{"formula": "AgRhS₂", "sg": "P3m1, no. 156", "xc": "r2SCAN", "E_form [eV per atom]": -0.4}
{"formula": "TiPdPtAu", "sg": "I4̄m2, no. 119", "xc": "PBEsol", "E_form [eV per atom]": -0.7}